Calculated properties

compound  space group  system  theory  remark  result
monoclinic P21/c HfO2 doped with 6.25% Si on the cation sites  -  epitaxially strained to the (001) plane of the polar phase at -3% biaxial strain, in its own lowest-energy orientation, single Hf30Si2O64 SQS  r²SCAN+rVV10  -  mean Born effective charge of Si 4.39 e; mean Born effective charge of Hf 5.11 e; mean Born effective charge of O -2.53 e
polar orthorhombic (Pca21) Hf0.5Zr0.5O2 with Ba on 6.25% of the cation sites and compensating vacancies on 3.12% of the O sites  -  (001) film at +2% biaxial strain, one quasi-random Hf15Zr15Ba2O62 cell, single domain, axis 1 the long one and 3 along the polarization as counted from fluorite  LDA  not checked against measurements  piezoelectric constant e33 -2.20 C/m²; piezoelectric constant e31 -2.15 C/m²; piezoelectric constant e32 -2.17 C/m²; piezoelectric constant e15 -0.52 C/m²; piezoelectric constant e24 0.38 C/m²
BPSG oxide with atomic ratios B/Si = 3/14 and P/Si = 2/14 (simulation cell Si28B6P4O75)  -  reaction Si-O + H2O → Si-OH + H-O of one molecule with one Si-O bond, one site chosen for a low-lying TS, d(Si–O) = 1.62 Å, ∠Si–O–Si = 133°, 4 O on the attacked Si, 2 Si on the leaving O  transition-state theory on r²SCAN+rVV10  not checked against measurements; the glass is a bond-switching model; no tunnelling or back reaction  log10 of the prefactor in s⁻¹ (including the zero-point term, 900 °C) 13.6
InAs:Mg (F-43m, [Mg] = 1.1×10²¹ cm⁻³, 6.25% of the In sublattice)  -  ordered neutral dopants, r2SCAN+rVV10 lattice parameters of the pristine host, spin-orbit coupling neglected  TASK on r²SCAN geometries  not checked against measurements  number of free holes per dopant 1
the gas-phase reaction Cu(Me-amd) → CuH + CH3NC(CH3)NCH2  -  Me-amd: N,N'-dimethylacetamidinate  ωB97M-V//PBE0-D3(BJ)  not checked against measurements  reaction enthalpy at 298 K 157.6 kJ/mol
amorphous SiO2 (OH/Si = 1/6, modeled as Si36O75H6)  -  one triplet O2 molecule, deepest energy well in a single cell, centered 2.9 Å from the closest atom of the undisturbed matrix, with a closest contact of 2.89 Å between O and H  rev-vdW-DF2 on r²SCAN+rVV10 geometries  not checked against measurements; the glass is a bond-switching model; the search can miss sites where the gas takes an electron or reacts  solution energy (from the free gas, negative if bound) -0.24 eV
Cu2ZnGeTe4  I-42m  r2SCAN structure  GGA-PBEsol  without dispersion, so weakly bound layers or chains may lie too far apart; its Fermi surface is small, so slight doping could change this greatly; it has a gap, or nearly one, in some functional, so may be no metal  product ρλ of resistivity and mean free path (constant mean free path, along a) 183 ×10⁻¹⁶ Ω m²; product ρλ of resistivity and mean free path (constant mean free path, along c) 193 ×10⁻¹⁶ Ω m²; product ρλ of resistivity and mean free path (constant mean free path, from the conductivity's mean over directions) 186 ×10⁻¹⁶ Ω m²
reaction Ni(CH2CHCH2)(Cp)* + H* → Ni(Cp)* + CH3CHCH2* on Ni/Si-terminated NiSi(111)  -  -  optB88-vdW//rev-vdW-DF2  the same calculation in rev-vdW-DF2 missed its lab check; the barrier may be far too high, as the path may not begin at the reactant's lowest pose; only an estimate, as no saddle converged  activation barrier from the separately adsorbed reactants 1.42 eV
4H-SiC  P63mc  interstitial N next to interstitial N, 4H polytype, charge -2, Cs symmetry, local vibrational mode: the highest of 6 found about its light atoms  HSE06 at r²SCAN's lattice  further local modes may be missing  harmonic wavenumber 1271 cm-1
fluorine interstitial (F_i) in a-In-Ga-Zn-O with In:Ga:Zn = 2:1:2  -  site where it relaxes to a fluoride ion in charge state -1, F coordinated to two In atoms at 2.14 and 2.19 Å, EF at the CBM, relative to ½F2  HISS  a learned potential made the glass; not checked against measurements; one site in one model  formation energy (charge -1) -3.79 eV
clean Si(001)-2×1, strained by −1.5% in its plane  -  reaction S (adatom) + Si (top layer) → S (top layer) + Si (adatom) (an adatom's exchange into the top layer), 2.29 nm² cell  rev-vdW-DF2//r²SCAN+rVV10  not checked against measurements; a bare dimer is flat rather than buckled in some state  activation barrier 1.33 eV; reverse barrier 0.67 eV; overall barrier (largest rise from any state to a later one) 1.66 eV
amorphous InGaZnO4 quenched at 3 K/ps  -  Zn atom (bonded to 5 O at 1.91 to 2.41 Å), undefected host, quenched structure no. 8  r²SCAN  such values missed their lab check; a learned potential made the glass  quadrupole coupling C_Q of ⁶⁷Zn 25.9 MHz; field-gradient asymmetry η 0.72